Computed values

Task: estimate the DFT (LDA) result for K2NaIrH6 in Fm-3m.
Answer: atomic volume 12.1 Å3/atom

Q: What does rVV10 give for YHAt2 in P63/mmc?
A: The atomic volume is 28.8 Å3/atom.

Q: What does PET-OMAD-S (machine-learned potential) give for Li2PdGa in F-43m?
A: The atomic volume is 13.6 Å3/atom.

Q: What does r2SCAN+rVV10 give for HfSnS3Te in P3m1?
A: The atomic volume is 25.1 Å3/atom.

Q: What does r2SCAN+rVV10 give for RuPdSi in F-43m?
A: The atomic volume is 14.7 Å3/atom.

Q: What does hybrid DFT (HSE06) give for KLaSn2O6 in Imm2?
A: The atomic volume is 13.3 Å3/atom.

Task: estimate the PET-OMAD-S (machine-learned potential) result for TiWInC in P-6m2.
Answer: atomic volume 14.3 Å3/atom

Q: What does DFT (r2SCAN) give for RuNiAl2 in Cmmm?
A: The atomic volume is 12.5 Å3/atom.

Q: What does vdW-DF3-opt1 give for Re4S4TeSe3 in R3m?
A: The atomic volume is 19.3 Å3/atom.

Q: What does vdW-DF3-opt1 give for Sr4As2ClBr in P2/m?
A: The atomic volume is 30.9 Å3/atom.

Task: estimate the PET-OMAD-S+D3(BJ) (machine-learned potential) result for MgCd7SSe7 in P3m1 ((0001) in-plane biaxial strain of -1.5%).
Answer: atomic volume 26.2 Å3/atom

Task: estimate the TM result for LaSnSiSb in Pmmm.
Answer: atomic volume 24.2 Å3/atom